First-principles data

| crystal | symmetry | case | theory | result |
|---|---|---|---|---|
| K2Ge2Se5 | P21/c, monoclinic | - | r2SCAN+rVV10 | electron effective mass 0.45 m₀ |
| strontium vanadium niobium oxide (Sr2VNbO6) | C2/m, monoclinic | spins ferromagnetic | GGA-PBEsol | K_0 156 GPa |